Simulation summary

Formula, Case, Method, Remark, Result
"α-In₂Se₃-type single layer of GaInSe₂Te whose five atomic planes run Se, Ga, Te, In, Se from the bottom up", relaxed from a polar seed structure with metal-anion tetrahedra below and octahedra above, r2SCAN+rVV10, another form is lower than the polar one, in-plane lattice parameter a 4.000 angstrom
bilayer of BiTeBr (Br-Bi-Te from the bottom) on BiTeBr (Te-Bi-Br from the bottom) sliding from AbC AbC to AbC BcA stacking, "anion positions in capital letters, lowest atomic plane first", optB86b-vdW, not checked against measurements, unit-cell parameter frozen at the single-layer value 4.265 angstrom
"SnSSe-on-HfSe₂ bilayer, with the SnSSe layer ordered S-Sn-Se upward, going from AbC AbC to AbC BcA stacking by sliding", "site letters run upward, cations lowercase and anions uppercase, layers constrained to equal in-plane lattice constants", r2SCAN+rVV10, not checked against measurements, "in-plane lattice parameter a 3.742 angstrom; HfSe₂ layer strain (biaxial) -0.16 %; equibiaxial strain of the SnSSe layer, stacked S-Sn-Se from the bottom 0.16 %; magnitude of the dipole-induced potential step across an isolated SnSSe layer on this lattice 0.302 V; change in the electrostatic potential step (top vacuum minus bottom vacuum) -17.2 mV; 2D ferroelectric polarization (half the magnitude of the out-of-plane dipole change per area on switching) 0.076 pC/m"
"parallel bilayer GaSe (lower)/MgBr₂ (upper) under interlayer sliding (initial stacking AbbA BcA, final stacking AbbA CaB)", "site letters run upward, cations lowercase and anions uppercase, layers constrained to equal in-plane lattice constants", optB86b-vdW, not checked against measurements, in-plane lattice parameter a 3.791 angstrom; change in the electrostatic potential step (top vacuum minus bottom vacuum) 17.7 mV; 2D ferroelectric polarization (half the magnitude of the out-of-plane dipole change per area on switching) 0.078 pC/m
bilayer of GaSe-type Ga2SSe (Se-Ga-Ga-S from the bottom) on SnS2 sliding from AbC AbbA to AbC BccB stacking, "site letters run upward, cations lowercase and anions uppercase, layers constrained to equal in-plane lattice constants", r2SCAN+rVV10, not checked against measurements, in-plane lattice parameter a 3.660 angstrom; SnS₂ layer strain (biaxial) 0.13 %; biaxial strain of the GaSe-type Ga2SSe (Se-Ga-Ga-S from the bottom) layer -0.12 %; magnitude of the electrostatic potential step across a lone GaSe-type Ga2SSe layer on this lattice 0.216 V; change in the electrostatic potential step (top vacuum minus bottom vacuum) 12.4 mV; 2D ferroelectric polarization (half the magnitude of the out-of-plane dipole change per area on switching) 0.055 pC/m
parallel MgCl₂-on-SnS₂ heterobilayer sliding from the AbC AbC to the AbC BcA configuration, "site letters run upward, cations lowercase and anions uppercase, layers constrained to equal in-plane lattice constants", rev-vdW-DF2, not checked against measurements, in-plane lattice parameter a 3.660 angstrom; change in the electrostatic potential step (top vacuum minus bottom vacuum) -26.7 mV; 2D ferroelectric polarization (half the magnitude of the out-of-plane dipole change per area on switching) 0.118 pC/m; peak interlayer shear stress out of AbC AbC stacking 241 MPa
4L GaSe (AbbA/BccB/AbbA/BaaB), "anion positions in capital letters, lowest atomic plane first", LDA, not checked against measurements, unit-cell parameter frozen at the single-layer value 3.706 angstrom; electrostatic potential step Δφ across the slab (vacuum above minus below) -0.8 mV; out-of-plane polarization P_2D (positive upward) -0.007 pC/m
a bilayer of ZrSSe (S-Zr-Se from the bottom) on PtSe2 sliding from AbC AbC to AbC BcA stacking, "sites lettered from the bottom, anions in capitals, strained to a common lattice", rev-vdW-DF2, not checked against measurements, in-plane lattice parameter a 3.713 angstrom; change in the electrostatic potential step (top vacuum minus bottom vacuum) -113.3 mV; 2D ferroelectric polarization (half the magnitude of the out-of-plane dipole change per area on switching) 0.501 pC/m